DFT results

vanadium(III) oxyfluoride [Pna2$_{1}$]; hybrid DFT (HSE06); calculated direct band gap 1.86 eV
Cs2NaI3 [Pnma]; HSEsol; calculated direct band gap 4.63 eV; calculated fundamental gap including spin–orbit effects 4.31 eV; volumetric mass density 3.83 g cm⁻³; E$_{hull}$ (compound itself excluded from the hull) 22 meV per atom